First-principles data

r2SCAN gives rhombohedral AgTi2(AsO4)3 (R-3c, no. 167) a CBM effective mass of 4.80 mₑ.
r2SCAN predicts that cubic ScPdCu4 (F-43m, no. 216) has a formation energy per atom of -0.35 eV per atom.
r2SCAN gives tetragonal Y2AgZn7 (P-4m2, no. 115) a N(E_F) of 0.49 per eV per atom.
r2SCAN gives orthorhombic Pt6Cu5Si (Cmmm, no. 65) an elastic constant C11 of 303 GPa, an elastic constant C12 of 165 GPa, an elastic constant C13 of 204 GPa, an elastic constant C22 of 302 GPa, an elastic constant C23 of 196 GPa and an elastic constant C33 of 235 GPa.